Calculated properties

With Stillinger-Weber (force field), we obtain for trigonal Cd6SSe4Te in P3m1, no. 156 a C44 of 27.55 GPa, a Poisson's ratio (Hill) of 0.262, a longitudinal sound speed in the polycrystalline material of 4.007 km s⁻¹, a polycrystalline shear wave velocity of 2.275 km s⁻¹ and a ΘD (elastic) of 247.6 K.

With MACE-MPA-0 (machine-learned potential), we obtain for hexagonal SnZnTi in P63/mmc, no. 194 (at the lattice parameters of TiZnAl) a C44 of 119.9 GPa, a Poisson's ratio (Hill) of 0.304, a longitudinal sound speed in the polycrystalline material of 6.021 km s⁻¹, a polycrystalline shear wave velocity of 3.194 km s⁻¹ and a ΘD (elastic) of 428.2 K.

Calculations on tetragonal PdTa2Sb3 in P-4m2, no. 115 (at the lattice parameters of Hf2PdSb3) with PET-OMat-S (machine-learned potential) yield a C44 of 45.51 GPa, a Poisson's ratio (Hill) of 0.281, a longitudinal sound speed in the polycrystalline material of 3.710 km s⁻¹, a polycrystalline shear wave velocity of 2.048 km s⁻¹ and a ΘD (elastic) of 241.2 K.

With DFT-r2SCAN, we obtain for tetragonal LiEuTeF in P4/nmm, no. 129 a C44 of 32.36 GPa, a maximum atom-resolved spin moment of 6.849 Bohr magnetons, a Poisson's ratio (Hill) of 0.243, a longitudinal sound speed in the polycrystalline material of 3.664 km s⁻¹, a polycrystalline shear wave velocity of 2.135 km s⁻¹ and a ΘD (elastic) of 253.0 K.